First-principles data

According to GAM, Ru₅TaTi₄ in P4/mmm, #123 (remark: doubtful: it includes the strain energy of another functional's geometry) has a ΔEf of -0.6 eV per atom. According to vdW-DF3-opt2, Zr5Te6 in P-3m1 (remark: doubtful: it includes the strain energy of another functional's geometry) has a ΔEf of -0.9 eV per atom. According to PET-OMat-S (machine-learned potential), Al₂Ga₂N₃P in R3m, #160 has a ΔEf of -0.7 eV per atom. According to DFT (PBEsol), anti-CdCl2-type diyttrium carbide has a ΔEf of -0.3 eV per atom. According to PET-MAD-S 1.6 (machine-learned potential), Bi₂RhY in P4/nmm, #129 has a ΔEf of -0.6 eV per atom. According to WC, WCaSrO₅ in P1, #1 (remark: doubtful: it includes the strain energy of another functional's geometry) has a ΔEf of -2.7 eV per atom. At the DFT (PBEsol) level, ZrFeNi4 in F-43m shows a ΔEf of -0.3 eV per atom. According to DFT (PBEsol), Ti₅O₂ in C2/c, #15 has a ΔEf of -1.7 eV per atom. According to hybrid DFT (HSE06), Sc2Mn3Ge in P63/mmc (remark: doubtful: it includes the strain energy of another functional's geometry) has a ΔEf of 0.6 eV per atom. According to OFR2, InNi₈Ca₃ in R3m, #160 (remark: doubtful: it includes the strain energy of another functional's geometry) has a ΔEf of -0.2 eV per atom. According to r²SCAN+D3(BJ)-ATM, AlTi₂ in P6̄2m, #189 has a ΔEf of -0.3 eV per atom. According to DFT-LDA, Ca2Pd2Au3 in C2/m (remark: doubtful: it includes the strain energy of another functional's geometry) has a ΔEf of -0.6 eV per atom. According to PET-MAD-S 1.6 (machine-learned potential), AuY₆Se₅ in C2/m, #12 has a ΔEf of -1.8 eV per atom. According to PET-OMat-S (machine-learned potential), Pb₄BaS₅ in Immm, #71 has a ΔEf of -0.9 eV per atom. At the hybrid DFT (HSE06) level, Al₂In₂Cu₄S₆TeSe in P1, #1 shows a ΔEf of -0.7 eV per atom. According to hybrid DFT (HSE06), Pb₅S₃Se₂ in C2/m, #12 has a ΔEf of -0.6 eV per atom. At the DFT (PBEsol) level, alpha-calcium pentafluoroaluminate shows a ΔEf of -3.7 eV per atom. At the hybrid DFT (HSE06) level, Ru₂YGeC in Cmcm, #63 shows a ΔEf of -0.6 eV per atom. At the hybrid DFT (HSE06) level, HfFeNi4 in R3m shows a ΔEf of -0.3 eV per atom. At the BEEF-vdW level, NiCo₅Ir in I4mm, #107 (remark: doubtful: it includes the strain energy of another functional's geometry) shows a ΔEf of 0.1 eV per atom. At the vdW-DF3-opt1 level, PdAu2Ag5 in Pbam (remark: doubtful: it includes the strain energy of another functional's geometry) shows a ΔEf of -0.1 eV per atom. According to DFT (r2SCAN), InZnZr₄ in C2/m, #12 has a ΔEf of -0.2 eV per atom. According to revTPSS, MgLiBN₂ in I4̄m2, #119 (remark: doubtful: it includes the strain energy of another functional's geometry) has a ΔEf of -0.9 eV per atom. According to PET-OMAD-S (machine-learned potential), HfZrTi6Ge4 in Amm2 has a ΔEf of -0.7 eV per atom.